formula & symmetry & system & functional & result \\
\hline
monoclinic ordered Ga1.5Al0.5O3 & Cm, monoclinic & uniaxially strained by +3.6% along [100] & GGA-PBEsol & volume 10.4 Å³ per atom \\
trigonal Ga2AlAs2Sb & P3m1, trigonal & uniaxially strained by +1.5% along [11-20] & r²SCAN & mean transverse strain -0.337 % \\
orthorhombic Ti4CoAl7 & Imm2, orthorhombic & -3% equibiaxial strain in (001) & GGA-PBE & lattice constant a 3.769 Å; lattice constant b 3.797 Å; lattice constant c 24.73 Å; density 4.124 g/cm³; mean distance to the nearest neighbour 2.678 Å; shortest distance from Ti to its first shell of neighbours 2.675 Å \\
orthorhombic Mn2Co3Ni3 & Pmm2, orthorhombic & - & r²SCAN & density of states within about 0.2 eV of the Fermi level 0.719 states/eV per atom; spin polarisation near the Fermi level -31.81 %; largest spin moment on one atom 3.350 μB \\